Simulation summary

compound & symmetry & system & method & remark & result \\
\hline
Cu & Fm-3m & Ta-N pair (Ta on Cu's site and interstitial N), 108-site supercell, 1.90 Å apart, sharing 4 host neighbours, N beside 5 Cu & r2SCAN meta-GGA & not checked against measurements & binding energy of the complex (positive if association is favoured) 1.361 eV \\
Al & Fm$\bar{3}$m & pair of substitutional molybdenum (replacing aluminum) and interstitial nitrogen atoms, 108-site supercell & PBEsol on rescaled r2SCAN geometries & not checked against measurements; takes r2SCAN's k-mesh correction, which is too large for this functional; the interaction reaches far, so further shells and periodic images may matter; may not be converged with the k-mesh & binding energy of the lowest-energy configuration found (positive = attractive) 0.153 eV \\